| formula | space group | system | method | remark | formation enthalpy [eV] | expt. |
|---|---|---|---|---|---|---|
| Bi3V3N8 | Pm | neutral V interstitial, 28-atom cell, from the pure elements | PBE | doubtful | -2.2 | - |
| InGaO3 | R-3 | neutral Ga vacancy, 40-atom cell, from the pure elements | MACE-MPA-0+D3(BJ) (machine-learned potential) | - | 9.0 | - |
| rhombohedral Sn2S3Te | R-3m, rhombohedral | neutral interstitial hydrogen (H_i), 24-atom supercell, elemental reference states | AM05 | doubtful: it includes the strain energy of another functional's geometry | 0.2 | - |
| NbWMoSi6 | Fmm2 | neutral Si vacancy (next to 3 Mo, 1 Nb, 5 Si and 1 W), 27-atom cell, from the pure elements | rSCAN | doubtful: it includes the strain energy of another functional's geometry | 2.8 | - |
| Rb2MnS2 | Ibam | neutral Mn vacancy, 30-atom cell, from the pure elements | r²SCAN | not the ground state | 2.9 | - |
| α-Ge3N4 | - | neutral nitrogen self-interstitial (N_i), 28-atom supercell, Ge-rich conditions | PBE | - | 4.2 | - |
| monoclinic Sc4AlN5 | C2/m, monoclinic | neutral scandium-site vacancy (V_Sc) (site 1 of 2), 30-atom supercell, elemental reference states | MACE-MPA-0 (machine-learned potential) | - | 7.8 | - |
| rhombohedral Al2Te3 | R3, rhombohedral | neutral tellurium-site vacancy (V_Te) (site 3 of 4), 30-atom supercell, Al-rich conditions | r2SCAN+D3(BJ) | - | 2.8 | - |
| TiPtSe4 | P-3m1 | neutral Pt vacancy, 24-atom cell, from the pure elements | PBE+D3(BJ) | - | 3.1 | - |
| trigonal Te | - | neutral vacancy (V_Te), in-plane strain: +1.6% biaxial, plane: (0001), cell size: 27 atoms, μi = μi(pure element) | r2SCAN+rVV10 | doubtful: it includes the strain energy of another functional's geometry | 1.2 | Te (P3121): vacancy formation energy = 0.8 eV (single crystal, approximate, from quenched-in acceptor concentration attributed to vacancies, quenching) |
| rhombohedral In3AlO6 | R3, rhombohedral | neutral indium-site vacancy (V_In) (site 1 of 3), 40-atom supercell, elemental reference states | PET-OMat-S (machine-learned potential) | - | 7.8 | - |
| monoclinic Hf3Zr2N5 | C2/m, monoclinic | neutral zirconium-site vacancy (V_Zr), 30-atom supercell, elemental reference states | r2SCAN+rVV10 | doubtful: it includes the strain energy of another functional's geometry | 2.8 | - |
| AgCuNiAl | F-43m | neutral Cu vacancy, 32-atom cell, from the pure elements | PBE | - | 0.5 | - |
| trigonal W4SeTe7 | P3m1, trigonal | neutral tungsten-site vacancy (V_W) (site 4 of 4), 36-atom supercell, elemental reference states | rVV10 | - | 2.5 | - |
| Cr3Si-type Mo3Al | - | neutral aluminum antisite on the molybdenum site (Al_Mo), 32-atom supercell, Mo-rich conditions | PBE | doubtful: it includes the strain energy of another functional's geometry | 1.8 | - |
| tetragonal Sn2CGe | P-4m2, tetragonal | neutral carbon-site vacancy (V_C), 32-atom supercell, elemental reference states | r²SCAN | - | -1.4 | - |
| rhombohedral In2GaAlP4 | R3m, rhombohedral | neutral phosphorus-site vacancy (V_P) (next to 1 Ga and 3 In), 32-atom supercell, elemental reference states | PBE | - | 2.2 | - |
| spinel MgRh2O4 | Fd-3m | neutral Rh vacancy, 28-atom cell, from the pure elements | PBE | - | 1.0 | - |
| tetragonal KIr4O8 | I4/m, tetragonal | neutral interstitial boron (B_i), 26-atom supercell, elemental reference states | PW91 | doubtful: it includes the strain energy of another functional's geometry | 0.0 | - |
| hexagonal Zr3O | P6322, hexagonal | neutral oxygen self-interstitial (O_i), 24-atom supercell, Zr-rich conditions | PBE | doubtful: it includes the strain energy of another functional's geometry | 0.3 | - |
| wurtzite AlN | P63mc | neutral Al vacancy, under +1% of biaxial strain in the (0001) plane, 36-atom cell, Al-rich | MACE-MPA-0 (machine-learned potential) | - | 8.4 | - |
| monoclinic TiVO4 | Pc, monoclinic | neutral titanium-site vacancy (v_Ti), 36-atom supercell, elemental reference states | PBE | doubtful | 6.1 | - |
| orthorhombic Ag3CuNi2Sn2 | Amm2, orthorhombic | neutral copper-site vacancy (V_Cu), 32-atom supercell, elemental reference states | r²SCAN | doubtful: it includes the strain energy of another functional's geometry | 0.2 | - |
| orthorhombic Ca2GaSn | Amm2, orthorhombic | neutral gallium antisite on the tin site (Ga_Sn), 28-atom supercell, elemental reference states | PET-OMat-S (machine-learned potential) | - | 0.6 | - |